tantalum(III) nitride (#187), I interstitial, I on the N site with the host atom pushed off it, p(HI) = p(H2) = 1 bar, assuming no compound formation by RPBE on rescaled r2SCAN geometries (remark: not checked against measurements; the small cell strains the interstitial, raising its energy) → log10 of the solubility in I atoms per host atom (100 °C) -215.0, log10 of the solubility in I atoms per host atom (400 °C) -121.7, log10 of the solubility in I atoms per host atom (800 °C) -78.4
nickel (#225), I–vacancy complex, 1 bar I2 atmosphere, ferromagnetic host with equilibrium vacancy content, ignoring any compound formation by PBEsol on rescaled RPBE geometries (remark: not checked against measurements) → log10 of the solubility in I atoms per host atom (100 °C) -31.1, log10 of the solubility in I atoms per host atom (400 °C) -19.3, log10 of the solubility in I atoms per host atom (800 °C) -13.8
Pt (Fm-3m), I trapped at a vacancy, vacancies in equilibrium, under 1 bar of I2, if no compound forms by RPBE on rescaled r2SCAN geometries (remark: not checked against measurements; run without spin, though r2SCAN would give the crystal moments) → log10 of the solubility in I atoms per host atom (100 °C) -38.3, log10 of the solubility in I atoms per host atom (400 °C) -23.0, log10 of the solubility in I atoms per host atom (800 °C) -15.8
TiSi2 (Cmcm), interstitial I, I takes a site of Si and pushes that atom out, under 1 bar each of HI and H2, if no compound forms by PBEsol on rescaled r2SCAN geometries (remark: not checked against measurements; the lowest interstitial has a host atom off its site, which may take a high barrier to reach; the small cell strains the interstitial, raising its energy) → log10 of the solubility in I atoms per host atom (100 °C) -119.5, log10 of the solubility in I atoms per host atom (400 °C) -68.7, log10 of the solubility in I atoms per host atom (800 °C) -45.1
iridium monosilicide (#62), I interstitial, I on the Si site with the host atom pushed off it, p(HI) = p(H2) = 1 bar, assuming no compound formation by r2SCAN (remark: not checked against measurements; the lowest interstitial has a host atom off its site, which may take a high barrier to reach; the small cell strains the interstitial, raising its energy) → log10 of the solubility in I atoms per host atom (100 °C) -86.1, log10 of the solubility in I atoms per host atom (400 °C) -50.1, log10 of the solubility in I atoms per host atom (800 °C) -33.3